crystal  symmetry  system  functional  remark  energy relative to the P213 structure [meV/atom]
NiGe  C2/m  -  DFT-LDA  doubtful: it includes the strain energy of another functional's geometry  -21.16
iron monosilicide  No. 194  started as wurtzite  WC  doubtful: it includes the strain energy of another functional's geometry  829.5